Calculated properties

crystal  space group  system  theory  remark  result
Pd₃AuBi₆Sb₂ (palladium gold bismuth antimonide)  R3̄  Zn incorporated on the Au sublattice, 1/4 substitution  r2SCAN  -  a 9.434 Å; lattice parameter c 12.03 Å; doped-site bond distance d_avg, averaged over the 6 nearest neighbours 2.841 Å; ΔV_atom/V_atom -0.139 %
YSc₃Al₂N₆ (yttrium scandium aluminum nitride)  C2/m  -  r2SCAN  -  a 13.59 Å; b-axis length 3.168 Å; lattice parameter c 6.310 Å
LiNbO3-type ZnSnO₃  -  Sc incorporated on the Sn sublattice, 1/8 substitution  r2SCAN  -  a 5.257 Å; lattice parameter c 14.07 Å; doped-site bond distance d_avg, averaged over the 6 nearest neighbours 2.110 Å; ΔV_atom/V_atom -0.107 %
ordered In₀.₈Ga₀.₂N  I4̄  -  r2SCAN  -  a 7.732 Å; lattice parameter c 14.71 Å
BaAu₃Ga₂ intermetallic  P6/mmm  In incorporated on the Au sublattice, 1/18 substitution  r2SCAN  -  a 6.184 Å; lattice parameter c 3.971 Å; doped-site bond distance d_avg, averaged over the 4 nearest neighbours 2.865 Å; ΔV_atom/V_atom 0.775 %
ordered Ga₀.₈₇₅Al₀.₁₂₅Te₀.₃₇₅Se₀.₆₂₅  P3m1  Cl incorporated on the Se sublattice (site 4 of 5), 6.67% Cl-doped  r2SCAN+D3(BJ)  -  a 3.887 Å; lattice parameter c 32.74 Å; doped-site bond distance d_avg, averaged over the 3 nearest neighbours 2.594 Å; ΔV_atom/V_atom 0.070 %
LaY2AlO6  Pmn21  Lu substituting for La, 1 in 4  r2SCAN  -  a 9.033 Å; b-axis length 5.536 Å; lattice parameter c 5.532 Å; doped-site bond distance d_avg, averaged over the 5 nearest neighbours 2.182 Å; ΔV_atom/V_atom -0.601 %
Ti₂MoAl₅ intermetallic  P4/mmm  -  r2SCAN  -  a 3.869 Å; lattice parameter c 8.239 Å
ordered In₀.₇₅Al₀.₂₅P₀.₂₅Sb₀.₇₅  Pmm2  -  r2SCAN  -  a 4.452 Å; b-axis length 4.452 Å; lattice parameter c 12.59 Å
La₅Rh₂Ge (lanthanum rhodium germanide)  Fmmm  -  r2SCAN  -  a 11.36 Å; b-axis length 11.36 Å; lattice parameter c 13.57 Å
WPt₂ intermetallic  Immm  Sn incorporated on the Pt sublattice, 1/18 substitution  r2SCAN  -  a 2.776 Å; b-axis length 3.993 Å; lattice parameter c 8.320 Å; doped-site bond distance d_avg, averaged over the 12 nearest neighbours 2.829 Å; ΔV_atom/V_atom 1.322 %
TaW intermetallic  P1̄  -  r2SCAN  -  a 5.364 Å; b-axis length 5.594 Å; lattice parameter c 9.511 Å
ordered Mg₀.₁₂₅Cd₀.₈₇₅S  P3m1  -  r2SCAN  -  a 8.295 Å; lattice parameter c 6.736 Å
MgIrP  P21/c  Pt substituting for Ir, 12.5% Pt  r2SCAN  -  a 5.335 Å; b-axis length 5.174 Å; lattice parameter c 7.545 Å; doped-site bond distance d_avg, averaged over the 3 nearest neighbours 2.366 Å; ΔV_atom/V_atom 0.437 %
FrK3Cl4  Cmmm  -  r2SCAN  -  a 9.302 Å; b-axis length 13.09 Å; lattice parameter c 4.593 Å
CoPdNi₆ intermetallic  Cmmm  Au incorporated on the Ni sublattice (site 3 of 3), 1/24 substitution  r2SCAN  -  a 5.066 Å; b-axis length 7.109 Å; lattice parameter c 5.095 Å; doped-site bond distance d_avg, averaged over the 12 nearest neighbours 2.582 Å; ΔV_atom/V_atom 2.414 %
Sc4AuGa3  P4/mmm  Li substituting for Au, 1 in 4  r2SCAN  -  a 3.365 Å; lattice parameter c 13.32 Å; doped-site bond distance d_avg, averaged over the 8 nearest neighbours 2.937 Å; ΔV_atom/V_atom -0.224 %
Pt4S4Se3Te  P3m1  -  rVV10  -  a 3.757 Å; lattice parameter c 20.67 Å
ordered Al₀.₅Ga₀.₅P₀.₇₅Sb₀.₂₅  Cm  -  r2SCAN  -  a 6.894 Å; b-axis length 3.980 Å; lattice parameter c 13.22 Å; ρ_calc 3.793 g/cm^3; average nearest-neighbor distance 2.394 Å; average distance from Al to its 4 nearest neighbors 2.402 Å
stannite Cu₂ZnSnSe₄  -  Cd incorporated on the Cu sublattice, 1/8 substitution  r2SCAN  -  a 5.757 Å; lattice parameter c 11.48 Å; doped-site bond distance d_avg, averaged over the 4 nearest neighbours 2.630 Å; ΔV_atom/V_atom 2.923 %
Nb5Si3  P63/mcm  Bi substituting for Si, 8.33% Bi  r2SCAN  -  a 7.596 Å; lattice parameter c 5.291 Å; doped-site bond distance d_avg, averaged over the 11 nearest neighbours 2.933 Å; ΔV_atom/V_atom 2.363 %
Pt3Ni7  Pmm2  Cu substituting for Ni (site 3 of 7), 1 in 28  PBEsol  -  a 2.617 Å; b-axis length 3.483 Å; lattice parameter c 13.14 Å; doped-site bond distance d_avg, averaged over the 12 nearest neighbours 2.561 Å; ΔV_atom/V_atom 0.183 %
beta-Cr2N  P-31m  Mn substituting for Cr, 1 in 18  r2SCAN  doubtful: the cells may be in different spin or electronic states, so their differences needn't come from the stated change  a 4.866 Å; lattice parameter c 4.554 Å; doped-site bond distance d_avg, averaged over the 3 nearest neighbours 2.052 Å; ΔV_atom/V_atom 8.970 %
Zn₄As₂Se  Cmcm  -  r2SCAN  -  a 6.635 Å; b-axis length 11.20 Å; lattice parameter c 7.981 Å